Task: estimate the r2SCAN result for an O atom (bonded to 1 In, 1 Ga and 1 Zn; 3.24 Å from the defect) at an O vacancy (charge 0; the missing O was bonded to 1 In and 2 Ga; nearest metals Ga at 1.6 Å, In at 1.9 Å, Ga at 2.4 Å, Zn at 2.8 Å and In at 3.6 Å) in amorphous indium gallium zinc oxide with an atomic ratio of In:Ga:Zn = 1:2:1 (remark: not checked against measurements; a learned potential made the glass; with the core hole its sign may differ).
Answer: initial-state contribution to the O 1s binding energy shift from the average over O atoms in the defect-free film 0.47 eV and change in the atom's initial-state O 1s binding energy on introducing the defect 0.26 eV